First-principles data

orthorhombic bismuth indium selenide BiInSe (Pnma, no. 62) was studied in r²SCAN+rVV10, where its magnetic moment per atom equals 0.00 μ_B/atom. Within r²SCAN+rVV10, orthorhombic zirconium tin telluride ZrSnTe3 (Pnma, no. 62) is found to have a magnetic moment per atom of 0.00 μ_B/atom. Within r²SCAN+rVV10, tetragonal Rb10O3Br4 (I4/mmm, no. 139) is found to have a magnetic moment per atom of 0.00 μ_B/atom. Within r²SCAN+rVV10, UIrGe (Pnma) is found to have a magnetic moment per atom of 0.00 μ_B/atom. orthorhombic V-Zn compound V9Zn (Cmmm, no. 65) was studied in r2SCAN (remark: the magnetic order is undecided), where its magnetic moment per atom equals 0.00 μ_B/atom. trigonal thallium palladium selenide TlPd2Se3 (P-3m1, no. 164) was studied in PBEsol, where its magnetic moment per atom equals 0.00 μ_B/atom. Within r²SCAN+rVV10, rhombohedral potassium silver arsenide K3Ag3As2 (R-3m, no. 166) is found to have a magnetic moment per atom of 0.00 μ_B/atom. Within r²SCAN+rVV10, Sc2Te5O13 (P-1) is found to have a magnetic moment per atom of 0.00 μ_B/atom. tetragonal Pm-Ni-Ga compound PmNiGa3 (I4mm, no. 107) was studied in r2SCAN (remark: 4f moments left out), where its magnetic moment per atom equals 0.00 μ_B/atom. cubic strontium calcium oxide Sr3CaO4 (Pm-3m, no. 221) was studied in PBE0, where its magnetic moment per atom equals 0.00 μ_B/atom. orthorhombic zinc titanium nitride ZnTi6N4 (Cmcm, no. 63) was studied in revTPSS, where its magnetic moment per atom equals 0.00 μ_B/atom. Within HSE06, orthorhombic thallium lanthanum oxide TlLa3O6 (Cmc2_1, no. 36) is found to have a magnetic moment per atom of 0.00 μ_B/atom.